Simulation summary

Within vdW-DF2, tetragonal Ru6NbAl (P4/mmm, tetragonal) (biaxial ε∥ = +3.6%, (001) plane) is found to have an electronic DOS in a window of about ±0.2 eV centered on the Fermi energy of 1.399 states/eV per atom. orthorhombic TaZrSi2 (Pmmn, orthorhombic) was studied in LDA, where its electronic DOS in a window of about ±0.2 eV centered on the Fermi energy equals 0.429 states/eV per atom. hexagonal MoTiN2 (P-6m2, hexagonal) (in the unit cell of ZrMoN2) was studied in PBEsol, where its electronic DOS in a window of about ±0.2 eV centered on the Fermi energy equals 0.273 states/eV per atom and its average Fermi velocity equals 1.937 10⁵ m/s. Within rSCAN, tetragonal ordered Ge0.75Sn0.25 (P-4m2, tetragonal) (biaxial ε∥ = +2%, (100) plane) is found to have an electronic DOS in a window of about ±0.2 eV centered on the Fermi energy of 0.043 states/eV per atom, a strain energy of 8.579 meV atom⁻¹ and a mean in-plane stress σ∥ (positive = tensile) of 2.579 GPa. Within LDA (VWN), tetragonal HfVCN (P4/mmm, tetragonal) is found to have an electronic DOS in a window of about ±0.2 eV centered on the Fermi energy of 0.610 states/eV per atom and an average Fermi velocity of 4.466 10⁵ m/s. AgCuMn2Sb2 (P-4m2) (+0.75% biaxial strain in the (001) plane) was studied in PBEsol, where its electronic DOS in a window of about ±0.2 eV centered on the Fermi energy equals 0.543 states/eV per atom, its largest single-site spin moment (m_max) equals 3.565 μ_B, its strain energy equals 0.431 meV atom⁻¹ and its mean in-plane stress σ∥ (positive = tensile) equals 0.622 GPa. Within PBE, rhombohedral Sb (R-3m, rhombohedral) (uniaxially strained by +1.2% along [0001]) (remark: doubtful: the k-mesh, or the interpolation on it, may be too coarse) is found to have an electronic DOS in a window of about ±0.2 eV centered on the Fermi energy of 0.069 states/eV per atom. ζ′-SnAu5 (+1.6% equibiaxial strain in (10-10), other strain components zero) was studied in LDA, where its electronic DOS in a window of about ±0.2 eV centered on the Fermi energy equals 0.268 states/eV per atom and its mean in-plane stress σ∥ (positive = tensile) equals 5.650 GPa. trigonal Al2VTi3C2 (P3m1, trigonal) (biaxial ε∥ = +1%, (0001) plane) was studied in LDA, where its electronic DOS in a window of about ±0.2 eV centered on the Fermi energy equals 0.451 states/eV per atom. Within LDA (VWN), monoclinic SnVS4 (P2/m, monoclinic) is found to have an electronic DOS in a window of about ±0.2 eV centered on the Fermi energy of 0.521 states/eV per atom, a spin polarization around the Fermi energy of 24.26 % and a largest single-site spin moment (m_max) of 0.435 μ_B. trigonal ReZrS3Te (P3m1, trigonal) was studied in PBE, where its electronic DOS in a window of about ±0.2 eV centered on the Fermi energy equals 0.879 states/eV per atom. orthorhombic ordered Sn0.5Si1.5GeC (Pmm2, orthorhombic) was studied in TPSS, where its electronic DOS in a window of about ±0.2 eV centered on the Fermi energy equals 0.218 states/eV per atom. trigonal MoHf5C4 (P-3m1, trigonal) was studied in PBE (remark: doubtful: the k-mesh, or the interpolation on it, may be too coarse), where its electronic DOS in a window of about ±0.2 eV centered on the Fermi energy equals 0.381 states/eV per atom. Zr6AlSb (P-6m2) (at 7.5 GPa) was studied in PBE, where its electronic DOS in a window of about ±0.2 eV centered on the Fermi energy equals 0.797 states/eV per atom. Within PBE, monoclinic ordered Hf0.25Ti0.75N (C2/m, monoclinic) is found to have an electronic DOS in a window of about ±0.2 eV centered on the Fermi energy of 0.421 states/eV per atom. cubic PbAuNi2 (Fm-3m, cubic) was studied in revPBE, where its electronic DOS in a window of about ±0.2 eV centered on the Fermi energy equals 0.776 states/eV per atom and its average Fermi velocity equals 4.655 10⁵ m/s.